Calculated properties

Calculations on an O vacancy near the interface of orthorhombic Hf0.5Zr0.5O2(100) on amorphous Al2O3 (4.6 Å into the orthorhombic Hf0.5Zr0.5O2 layer from interface 2, coordinated by 1 Hf plus 2 Zr) with HSE06 (remark: one site in one model; this method missed its lab check) yield a vertical +2→+1 CTL above the VBM of o-Hf0.5Zr0.5O2 of 4.74 eV, an E_relax after vertical transition (+2 → +1) of 1.14 eV, a vertical +1→+2 CTL above the VBM of o-Hf0.5Zr0.5O2 of 2.42 eV, an E_relax after vertical transition (+1 → +2) of 1.18 eV and a ΔQ between the relaxed geometries of charge states +2 and +1 of 3.7 amu^½ Å.
With r2SCAN-D4/SMD//B3LYP-D4, we obtain for the aqueous cleavage of the Si-C bond of Si(OH)3-C6H5 (a cluster model of a low-k film, as made or after a plasma) by acid hydrolysis with H3O⁺ (3 further explicit waters, etchant at 1 mol/L, direct path with no adduct) (remark: this method missed its lab check; probably too high, as the hydronium must stay beside the bond) a free energy of the pre-reaction complex with respect to the isolated reactants at 25 °C of 17.7 kJ/mol, a TS1 Gibbs energy minus the sum of the isolated reactant Gibbs energies (H transfer, T = 25 °C) of 107.6 kJ/mol, a G_rel (intermediate, scissile bond intact, 25 °C, zero at separated reactants) of 74.7 kJ/mol, a Gibbs energy of the second transition state relative to the separated reactants (Si-O forms and Si-C breaks, 25 °C) of 96.6 kJ/mol and a Gibbs energy ΔG of the post-reactive complex relative to the reactants at infinite separation (25 °C) of -64.4 kJ/mol.
With HISS, we obtain for a complex of a F substitutional on O and an O vacancy defect (F(O)–v(O)) in α-quartz silicon dioxide (total magnetic moment 1 μB for q = +2 and 0 μB for q = +1, metastable configuration at q = +2) (remark: one charge is never the lowest (negative U); the pair isn't bound at some charges; such values missed their lab check) a vertical luminescence energy for conduction-band electron capture, initial defect charge +2 of 5.21 eV and a vertical optical ionization energy, hole to the valence band, initial charge state +2 of 3.76 eV.
Calculations on 12.5 cat.% Al-doped tetragonal (P42/nmc) ZrO2 with charge-compensating vacancies on 3.12% of the oxygen sites and the dopants filling consecutive cation planes perpendicular to the c axis of the polar phase (Zr28Al4O62 cell at its equilibrium lattice parameters) with HSE06 (remark: the same calculation in r2SCAN+rVV10 missed its lab check; the tetragonal cell is distorted, and is tetragonal only on average; the cell is held, and may deform if free; functionals disagree widely) yield an average clamped static dielectric constant of 28.6, a smallest principal component of the clamped static dielectric tensor of 18.1, an intermediate principal clamped static permittivity ε^S of 27.8 and a highest principal component of the static clamped-strain permittivity of 39.8.
Calculations on a complex of Bi at a substitutional site and a H interstitial defect (Bi(Ge)–H(i)) in Ge (germanium) (C_3v configuration in the 0 charge state, lattice constants fixed at measured values) with r²SCAN (remark: the cell may be too small) yield a H-Ge bond distance at the defect in the 64-site cell with one k-point of 1.577 Å and a total spin magnetic moment of 0 Bohr magnetons.
Calculations on Ca on Al's site next to interstitial H in α-Al2O3 (R-3c) (charge 0) with r²SCAN (remark: such values missed their lab check) yield an initial-state O 1s BE shift vs. pristine bulk (one atom, 2.8 Å from defect center) of -0.76 eV, an initial-state O 1s BE shift vs. pristine bulk (one atom, 3.3 Å from defect center) of 0.10 eV, an initial-state O 1s BE shift vs. pristine bulk (one atom at 3.4 Å from the defect center, lower-valued of 2 distinct environments there) of -0.84 eV, an initial-state O 1s core-level binding energy shift relative to the pristine crystal for an atom 3.4 Å from the defect center (higher value of 2 inequivalent site types at that distance) of 0.19 eV, an initial-state O 1s BE shift vs. pristine bulk (one atom, 4.8 Å from defect center) of -0.31 eV and an initial-state O 1s BE shift vs. pristine bulk (one atom, 5.3 Å from defect center) of -0.34 eV.
With PBEsol ΔSCF on r2SCAN geometries, we obtain for a complex of a S substitutional on O and a S substitutional on O (S(O)–S(O)) in baddeleyite-type hafnia (charge +2, on the O site with 3 Hf at 2.04 to 2.14 Å, atom: S with 1 S at 2.07 Å, 4 Hf at 2.42 to 3.21 Å and 2 O at 2.63 to 2.67 Å, part of the defect) (remark: such values missed their lab check, which had only other elements) a S 2p core-level shift with respect to S_O in the 0 charge state of 2.48 eV.
With HSE06, we obtain for a Si monovacancy near the interface between SiO2 and Si(111) (Si side of interface 2, 7.8 Å in, site bound to 4 Si) (remark: one site in one model; one charge is only metastable; a nearby site is lower; a lower state of another sort isn't counted; this method missed its lab check) a thermodynamic charge-state transition energy (+1/0) from the top of the silicon valence band of -0.03 eV, a (+1/0) charge transition level below the CBM of Si of 1.15 eV, an E(+1/0) − EV, with EV of amorphous SiO2 of 3.62 eV and a (+1/0) charge transition level below the CBM of amorphous SiO2 of 3.85 eV.
Calculations on the Ti-F pair (Ti on Cu's site and F on Cu's site) in Cu (Fm-3m) (108-site supercell) with RPBE on rescaled r2SCAN geometries (remark: the same calculation in r2SCAN missed its lab check on indium's pairs in Cu and Ag) yield a binding energy of the lowest-energy configuration found (positive = attractive) of 0.793 eV.
With r2SCAN + one-dimensional multiphonon theory with HSE06 coupling, we obtain for a Be substitutional on B (Be(B)) in h-boron nitride (P6_3/mmc, No. 194) (spin state with total moment 1 μB for defect charge 0 and 0 μB for defect charge -1) (remark: from an extrapolated curve; near or past the s-wave limit, so it only shows fast capture; such values missed their lab check badly, and real capture can be far faster) a direct multiphonon hole capture cross-section at 300 K, charge state -1 of 2.9e-12 cm².
Calculations on Pd at the Σ5 (001) twist grain boundary in fcc Rh (1 solute atom per 0.72 nm²) with RPBE (remark: the same calculation in r2SCAN missed its lab check) yield an energy change on moving the solute from a substitutional site in bulk Rh to the most stable segregation site of -0.35 eV.
With r²SCAN, we obtain for an In atom (bonded to 6 O; 3.97 Å from the defect) at an O vacancy holding one H (charge -1; as H on metal; the missing O was bonded to 3 In and 1 Zn; nearest metals In at 2.0 Å, In at 2.0 Å, Zn at 2.3 Å, In at 2.7 Å and Zn at 3.2 Å) in amorphous indium gallium zinc oxide with an atomic ratio of In:Ga:Zn = 4:2:3 (remark: such values missed their lab check, which had only other elements; a learned potential made the glass; it may ionize in a larger cell; metals trap two of the electrons, and in HSE06 such forms are almost never as stable as charge +1) a QCC C_Q for In-115 of -174 MHz and an asymmetry parameter η of the electric field gradient tensor of 0.74.
Calculations on a Ga atom (bonded to 5 O; to 4 O without the defect; 2.77 Å from the defect) at an O vacancy holding one H (charge +1; as H on metal; the missing O was bonded to 2 Ga and 1 Zn; nearest metals Ga at 1.7 Å, Zn at 2.1 Å, Ga at 2.8 Å, Zn at 2.9 Å and In at 3.4 Å) in amorphous indium gallium zinc oxide with an atomic ratio of In:Ga:Zn = 2:1:2 with r²SCAN (remark: not checked against measurements; a learned potential made the glass; includes a lasting rearrangement of the glass; without the cell's charged background, about 0.2 eV higher per unit of positive charge; with the core hole its sign may differ) yield a Ga 1s XPS binding energy shift (initial-state approximation) referenced to the mean of all Ga sites in the defect-free film of 0.59 eV and an initial-state gallium 1s core-electron binding energy minus that of the same atom without the defect of 0.49 eV.
With HISS, we obtain for unsaturated three-coordinated C with three C back-bonds close to the interface of SiO2 on diamond(111) (0.7 Å into the diamond from interface 2, total charge 0, reaction: C• + H2 → C-H + H) (remark: one path at one site in one model; not checked against measurements) a forward reaction barrier of 0.55 eV, a reverse energy barrier of 0.63 eV and a reaction energy, ΔE of -0.08 eV.
With binary-encounter-Bethe (BEB) theory on G0W0 levels//ωB97X-D3(BJ), we obtain for gaseous GeCl (name: chlorogermylidyne radical) (remark: not checked against measurements) an energy of the electron-impact ionisation cross-section maximum of 56 eV.
Calculations on the exchange reaction Mo(CH2CHCH2)4(g) + Zn(C2H5)2(g) → Mo(CH2CHCH2)3(C2H5)(g) + Zn(CH2CHCH2)(C2H5)(g) with PBE0-D3(BJ) on a saddle from the learned potential OrbMol-v2 (remark: not checked against measurements; DFT didn't confirm this saddle) yield a relative electronic energy ΔE of the singlet TS (separated reactants as zero) of 117.6 kJ/mol.
With TASK, we obtain for interstitial O near the a-HfO2/a-SiO2 interface (4.0 Å deep in the amorphous SiO2 measured from interface #1, number of bonds: 2 to O for charge +2 e, 3 to Hf for charge -2 e) (remark: one site in one model; the defect moves or rebonds away from this site; not converged with the cell's size; its depth differs with its charge; the same calculation in HSE06 missed its lab check) an effective electron correlation energy, U_eff, of the defect in charge state -1 of -0.61 eV.
With LAK ΔSCF on r2SCAN geometries, we obtain for a Ga atom (neighbours O at 1.82, 1.89 and 1.90 Å; H at 1.56 Å; nearest metal Zn at 2.83 Å; 1.56 Å from the defect) at interstitial H (charge -1; as H on metal; nearest metals Ga at 1.6 Å, Ga at 2.4 Å, Zn at 3.0 Å, Zn at 3.2 Å and Zn at 3.3 Å) in amorphous Ga-Zn oxide (Ga:Zn = 1:2) (remark: not checked against measurements; a learned potential made the glass; usually not the lowest form at this charge; includes a lasting rearrangement of the glass; without the cell's charged background, about 0.2 eV higher per unit of positive charge) a Ga 2p binding energy relative to the average for gallium in the defect-free film of -0.20 eV.
Calculations on the gas-phase protolysis Hf(OH)F3 + H2O → Hf(OH)2F2 + HF with collision-limit rate theory on PW6B95-D3(BJ)//ωB97X-D3(BJ) (remark: the same calculation in ωB97M-V missed its lab check on rates; no saddle was found, and the real rate may be far lower) yield an upper-bound log₁₀[k∞(100 °C)/(cm³ molec⁻¹ s⁻¹)] of -15.4, an upper-bound log₁₀[k∞(200 °C)/(cm³ molec⁻¹ s⁻¹)] of -14.0, an upper-bound log₁₀[k∞(300 °C)/(cm³ molec⁻¹ s⁻¹)] of -13.0 and an upper-bound log₁₀[k∞(400 °C)/(cm³ molec⁻¹ s⁻¹)] of -12.3.
With r2SCAN ΔSCF on r2SCAN+rVV10 geometries, we obtain for a C atom (in C4H10AlO; bonded to H, O and 2 C) of the adsorbed product of the step O-H* + AlMe2(OiPr) → O-AlMe(OiPr)* + CH4 on hydroxylated anatase TiO2(001), with 4.7 terminal OH per nm² (coverage 0.78 per nm²) (remark: its lab check passed, but had no case like this; the real surface's full reconstruction is left out; the product may have lower forms) a C 1s core-level binding energy (CLBE, from the surface's pre-adsorption vacuum level, aligned to one measured peak) of 291.66 eV.
With ωB97X-D3(BJ), we obtain for gaseous Ti(NMe2)3(O2CH)⁻ (doublet, anion of: tris(dimethylamido)(formato)titanium) a ZPE of 7.251 eV.
Calculations on the reaction Al(CH3CH(CH2)CH3)2(Me-amd)* → Al(CH3CH(CH2)CH3)(Me-amd)* + CH3CH(CH2)CH3* on Al-terminated NiAl(100) (Me-amd: N,N'-dimethylacetamidinate) with rev-vdW-DF2 (remark: this method puts whole depositions too far uphill) yield a ΔE_rxn (species adsorbed separately) of -0.90 eV.
With rev-vdW-DF2, we obtain for O2(ads) → 2 O(ads) on the Ru(10-15) surface with a preadsorbed Me-amd coverage of 2.4 nm⁻² (1.69 nm² cell, Me-amd: N,N'-dimethylacetamidinate) (remark: this method missed its lab check on clean surfaces' barriers; an adsorbed state may be short-lived; it may split as it lands) a transition-state energy relative to the adsorbed reactant of 0.01 eV.
With TASK on r2SCAN geometries, we obtain for 4H-SiC (P63mc) with O on 2.78% of the C sites (1.3×10²¹ cm⁻³) (periodic array of neutral dopants, site beside 4 Si (quasi-cubic), at the undoped r2SCAN lattice, site symmetry m, no spin-orbit coupling) (remark: not checked against measurements; another form is close in energy, and other methods may prefer it) a VBM shift upon doping, with host-core alignment of -0.082 eV, a valence-band-edge spectral weight after doping of 91 %, an O character of the VBM of 1.0 %, a conduction-band shift ΔEc relative to the undoped crystal, aligned at the host cores of -0.016 eV, a spectral weight retained by the conduction band edge of 93 % and an O character at the bottom of the conduction band of 1.1 %.
With LAK on r2SCAN geometries, we obtain for the P-4m2 phase of GaAlAs2 with beryllium substituted for 3.12% of its aluminum atoms (3.4×10²⁰ dopants per cm³) (ordered alloy supercell, periodic charge-neutral doping, pristine r2SCAN lattice constants, SOC not included) (remark: not checked against measurements) a valence band maximum relative to the Fermi level in the undoped crystal with the same hole density and a uniform neutralising background of 0.120 eV.
Calculations on the reaction Sn-O + H2 → Sn-H + H-O of one molecule with one Sn-O bond in glassy ZnSnO3 (lowest obtained in a survey of bonds of the same type) with r2SCAN on r2SCAN+rVV10 geometries (remark: the same calculation in r2SCAN+rVV10 missed its lab check on reaction energies; a learned potential made the glass; the search is unsure in glasses with a metal; reducing the cations instead may be far more favourable; the attacked bond doesn't fully break) yield an energy of reaction from the separated gas molecule and glass, negative when energetically favored of 0.17 eV.
Calculations on gaseous GaMe2(AsH3) (name: (arsine)dimethylgallium) with binary-encounter-Bethe (BEB) theory on G0W0 levels//ωB97X-D3(BJ) (remark: not checked against measurements) yield a Maxwellian EII rate coefficient at kT_e = 2 eV of 1.3e-15 m³/s, a Maxwellian EII rate coefficient at kT_e = 3 eV of 6.5e-15 m³/s, a Maxwellian EII rate coefficient at kT_e = 5 eV of 3.1e-14 m³/s and a Maxwellian EII rate coefficient at kT_e = 10 eV of 1.3e-13 m³/s.
With r2SCAN+rVV10, we obtain for the etch step *InCl + HCl(g) → *InCl-Cl + H (on 1 As) (HCl splitting its H-Cl bond; once the site has reacted with 1 HCl) on clean In0.5Ga0.5As(110) surface (cell area 1.46 nm²) (remark: the alloy is an ordered stand-in; the saddle covers only a later part of the step; charges from the smooth valence density) an AIM atomic charge of the reacting In at the TS geometry of 0.90 e, an AIM atomic charge of the reacting As at the TS geometry of -0.69 e, an AIM atomic charge of the reacting Cl at the TS geometry of -0.47 e and an AIM atomic charge of the reacting H at the TS geometry of 0.28 e.
With r2SCAN molecular dynamics, we obtain for one impact of a neutral 25 eV Ar atom on uncovered amorphous InGaZnO4 surface (perpendicular incidence, impact site 0.1 Å from the centre of the largest hollow among the top atoms, path missing O (1.8 Å below the top) by 1.13 Å and Zn (2.4 Å below the top) by 1.83 Å, slab temperature 0 K, depth origin at the host's highest atom, increasing downward) (remark: one trajectory, not a mean; a learned potential made the glass) a distance between the projectile and the closest atom at time 1.2 fs of 3.31 Å, a distance between the projectile and the closest atom at time 7.1 fs of 2.71 Å, a distance between the projectile and the closest atom at time 13.1 fs of 2.16 Å, a distance between the projectile and the closest atom at time 19.4 fs of 1.79 Å, a distance between the projectile and the closest atom at time 26.6 fs of 1.96 Å and a distance between the projectile and the closest atom at time 34.2 fs of 1.85 Å.
With r²SCAN, we obtain for a Mg substitutional on Al (Mg(Al)) in cubic Al8 As7 Sb1 (F-43m, No. 216) (ordered-alloy host, Wyckoff position 16e, coordinated by 3 As and 1 Sb (mean bond length 2.49 Å)) an unpaired electron number in the q = 0 state of 1 and an unpaired electron number in the q = -1 state of 0.0.
With PW6B95-D3(BJ)//ωB97X-D3(BJ), we obtain for the gas-phase protolysis SiCl(CH3)3 + CH3SH → Si(CH3)3(SCH3) + HCl (remark: the same calculation in ωB97M-V missed its lab check on activation energies) an activation enthalpy at 298 K relative to the separated reactants on the singlet surface of 131.0 kJ/mol.
Calculations on rs-Al0.67Sc0.33N with 4.17 cation% Ca and 4.17 cation% Ti (zero stress, one Al28Sc16Ti2Ca2N48 special quasirandom structure (SQS)) with r2SCAN+rVV10 yield an ECN of Al of 5.7, an average bond distance of Al to its bonded neighbors of 2.076 Å, an ECN of Sc of 5.9, an average bond distance of Sc to its bonded neighbors of 2.173 Å, an ECN of Ca of 5.9 and an average bond distance of Ca to its bonded neighbors of 2.268 Å.